First-principles data

r2SCAN on r2SCAN+rVV10 geometries gives an S atom (in SH; bonded to H, and to Si of the surface; donating an H bond to N) of the adsorbed product of the step NH2* + H2S → SH* + NH3 on (10-10)-oriented β-Si3N4 with surface concentrations of 4.5 × 10¹⁴ NH2/cm² and 4.5 × 10¹⁴ NH/cm² (adsorbed at a surface density of 0.76 × 10¹⁴ per cm²) (remark: the product may have lower forms) a ground-state Bader charge of S of -0.94 e, a Bader charge of S with the core hole (hole charge included) of -0.54 e and a screening electrons gained by the adsorbate with the core hole (Bader count, which overstates charge transfer) of 0.34. DFT (r2SCAN) gives a S_O-Zr_Si pair in low quartz (silicon(IV) oxide) (charge +2, atom: S with 1 O at 1.78 Å, 1 Si at 2.15 Å and 1 Zr at 3.02 Å, part of the defect) a ground-state Bader charge of S of -0.13 e. r2SCAN on r2SCAN+rVV10 geometries gives an S atom (in a molecule with no bond to the surface; bonded to H and C; accepting an H bond from O, donating an H bond to O) of intact adsorbed HexSH on α-Al2O3 (0001) (hydroxylated, bridging OH: 15.3 nm⁻²) (adsorbed at a surface density of 0.73 × 10¹⁴ per cm²) a ground-state Bader charge of S of -0.11 e, a Bader charge of S with the core hole (hole charge included) of -0.08 e and a screening electrons gained by the adsorbate with the core hole (Bader count, which overstates charge transfer) of 0.12. r2SCAN on r2SCAN+rVV10 geometries predicts that an S atom (bonded to H and C, and to Ga of the surface) of intact adsorbed EtSH on clean (110) surface of In0.5Ga0.5As (adsorbed at a surface density of 0.69 × 10¹⁴ per cm²) (remark: the alloy is an ordered stand-in) has a ground-state Bader charge of S of -0.08 e, a Bader charge of S with the core hole (hole charge included) of -0.14 e and a screening electrons gained by the adsorbate with the core hole (Bader count, which overstates charge transfer) of 0.40. r2SCAN on r2SCAN+rVV10 geometries predicts that an S atom (bonded to 2 H, and to Zr of the surface; donating an H bond to O) of intact adsorbed H2S on (-111)-oriented monoclinic ZrO2 after surface hydroxylation (4.5 × 10¹⁴ OH/cm² in bridging sites) (adsorbed at a surface density of 0.75 × 10¹⁴ per cm²) (remark: at best metastable, as a reacted form is lower) has a ground-state Bader charge of S of -0.11 e, a Bader charge of S with the core hole (hole charge included) of -0.11 e and a screening electrons gained by the adsorbate with the core hole (Bader count, which overstates charge transfer) of 0.20. RPBE predicts that S trapped at a vacancy in Ni (space group Fm-3m) (ferromagnetic, S next to 12 Ni) has a partial charge on sulfur from Bader analysis of -0.59 e, a sulfur atomic volume V from Bader partitioning of 14.2 Å3, an atomic magnetic moment of sulfur of 0.05 μ_B and a total magnetic moment change ΔM with respect to the pristine host of -2.1 μ_B. DFT (r2SCAN) gives S migration by the interstitial mechanism in TaSi2 (space group P6222) (at rest S takes a site of Si and pushes that atom out, at the highest saddle for diffusion along [001], S next to 4 Si and 4 Ta, host Si displaced off the lattice sites) a partial charge on sulfur from Bader analysis of -1.18 e and a sulfur atomic volume V from Bader partitioning of 15.8 Å3. r2SCAN on r2SCAN+rVV10 geometries gives an S atom (in SH; bonded to H, and to Ga of the surface; accepting an H bond from O) of the adsorbed product of the step OH* + H2S → SH* + H2O on hydroxylated β-Ga2O3(010), with 5.8 terminal OH and 5.8 bridging OH per nm² (coverage 0.73 per nm²) (remark: the product may have lower forms) a ground-state Bader charge of S of -0.50 e, a Bader charge of S with the core hole (hole charge included) of -0.29 e and a screening electrons gained by the adsorbate with the core hole (Bader count, which overstates charge transfer) of 0.36. DFT (r2SCAN) gives a S_N-Sc_Al pair in aluminium nitride (AlN) (charge +1, atom: S with 3 Al at 2.20 Å and 1 Sc at 2.42 Å, part of the defect) a ground-state Bader charge of S of -1.59 e.